Computed values

- NiHf3S6 (space group P31m), H interstitial: r2SCAN, against HSE06's band edges defect donor level below the conduction band edge 0.21 eV, acceptor ionization energy ΔE_A from the valence band edge 1.00 eV, deepest defect transition level, from the nearer of the VBM and CBM 0.21 eV, defect formation energy of interstitial hydrogen in the +1 charge state for E_F at the top of the valence band 0.75 eV